Calculated properties

CaLa₂In₉ [P4/mmm, No. 123], neutral V_In (site 2 of 4), 24-atom cell by HSE06 hybrid DFT -> density of states within about 0.4 eV of the Fermi level 0.466 states/eV per atom